Simulation summary

## PbAuO₂ (space group P6₃/mmc)
DFT-LDA results
remark: doubtful: it includes the strain energy of another functional's geometry
formation energy from the elements: -0.70 eV/atom

## AlGa₄AsPSb₃ (space group Cm)
PET-MAD-S 1.6+D3(BJ) (machine-learned potential) results
elastic-constant Debye temperature TD: 298.5 K